DFT results

anatase (TiO2), Ni_Ti center, charge -2, spin 1, about D2d symmetry, nucleus: Ti with 6 O at 1.86 to 2.03 Å, 2.99 Å from the atom with the most spin, mean of 4 alike by DD-PBE0 on HSE06 geometries (remark: not checked against measurements) → quadrupole coupling constant eQV_zz/h for titanium-47 -8.13 MHz
tetragonal SrTiO3 (I4/mcm), Mo on Ti's site, charge +1, spin 1/2, about C1 symmetry, nucleus: Ti with 6 O at 1.89 to 2.02 Å, 3.92 Å from the atom with the most spin by DD-PBE0 on HSE06 geometries (remark: not checked against measurements; some of the distortion may be the host's own) → quadrupole coupling constant eQV_zz/h for titanium-47 3.11 MHz